compound  space group  system  theory  result
CoCu$_4$  C2/m  -  AM05  density of states within about 0.4 eV of the Fermi level 0.600 states/eV per atom; spin polarisation near the Fermi level -45.06 %; largest spin moment on one atom 1.511 μB
In$_4$Sb$_3$As  Pm$\bar{3}$m  -  r2SCAN meta-GGA  density of states within about 0.4 eV of the Fermi level 0.543 states/eV per atom; highest zone-centre vibration of the computed cell 142.8 cm⁻¹
β-tin  -  -  LDA (VWN)  density of states within about 0.4 eV of the Fermi level 0.500 states/eV per atom
Ti$_6$MoWCo$_4$  I4/mmm  -  optB88-vdW  density of states within about 0.4 eV of the Fermi level 0.978 states/eV per atom; energy of mixing from Ti3WCo2 and Ti3MoCo2 in the P4/mmm structure 1.486 meV/atom
SrFeRhP$_2$  I$\bar{4}$m2  -  HSE06 hybrid DFT  density of states within about 0.4 eV of the Fermi level 0.270 states/eV per atom; highest zone-centre vibration of the computed cell 445.5 cm⁻¹
La$_3$In$_2$  Immm  -  mBEEF  density of states within about 0.4 eV of the Fermi level 0.872 states/eV per atom
Cu$_2$SnSiAs$_4$  I$\bar{4}$2m  -  GGA-PBEsol  density of states within about 0.4 eV of the Fermi level 0.376 states/eV per atom; shear modulus (Hill average) 25.27 GPa; Young's modulus (Hill average) 68.26 GPa; elastic constant C11 93.20 GPa; elastic constant C12 64.27 GPa; elastic constant C13 64.90 GPa
AlB5P5As  Pm  +1% uniaxial strain along [010]  GGA-PBEsol  density of states within about 0.4 eV of the Fermi level 0.080 states/eV per atom; energy relative to the unstrained cell 0.767 meV/atom; uniaxial stress, positive in tension 2.009 GPa
NiYSe  Amm2  -  HSE06 hybrid DFT  density of states within about 0.4 eV of the Fermi level 0.402 states/eV per atom; shear modulus (Hill average) 61.58 GPa; Young's modulus (Hill average) 156.2 GPa; highest zone-centre vibration of the computed cell 275.6 cm⁻¹; Poisson's ratio (Hill average) 0.269; longitudinal speed of sound in a polycrystal 5.272 km/s
Ir$_3$Si$_2$  C2/m  -  AM05  density of states within about 0.4 eV of the Fermi level 0.228 states/eV per atom
TiSn3S6Te2  P3m1  -3% uniaxial strain along [11-20]  HSE06+D3(BJ)  density of states within about 0.4 eV of the Fermi level 0.170 states/eV per atom; energy relative to the unstrained cell 7.263 meV/atom; uniaxial stress, positive in tension -3.581 GPa
1T-titanium diselenide  -  -  DFT-LDA  density of states within about 0.4 eV of the Fermi level 0.377 states/eV per atom